Computed values

Crystal & Symmetry & Theory & R(450 nm) [%] & R(550 nm) [%] & R(633 nm) [%] & R(650 nm) [%] \\
\hline
Fe3Ir & Immm & DFT-r2SCAN & 51 & 54 & 56 & 56 \\
Cu2SnS3 & Cmc2_1 & DFT-r2SCAN & 25 & 30 & 33 & 32 \\
HfNb6Sn6 & P6/mmm & DFT-r2SCAN & 47 & 50 & 54 & 54 \\
YPt2CuGa & I-4m2 & DFT-r2SCAN & 49 & 49 & 59 & 61 \\
Zr4AlSnN2 & P-6m2 & DFT-r2SCAN & 55 & 54 & 49 & 49 \\
Pd12ZnBi3 & P4/mmm & DFT-r2SCAN & 65 & 67 & 65 & 64 \\
RhHfTe4 & P2/m & r²SCAN+rVV10 & 43 & 42 & 44 & 43 \\
Pd8SnSi2 & C2/m & DFT-r2SCAN & 51 & 55 & 57 & 57 \\
GdCoC & P4_2/mmc & DFT-r2SCAN & 44 & 47 & 49 & 49 \\
ordered HfIn0.8Al0.2 & P4/mmm & DFT-r2SCAN & 45 & 48 & 49 & 49 \\
Li2Mg2NiPtIn2 & P-4m2 & DFT-r2SCAN & 33 & 57 & 61 & 62 \\
Ca2Au2In3 & C2/m & DFT-r2SCAN & 60 & 63 & 67 & 68 \\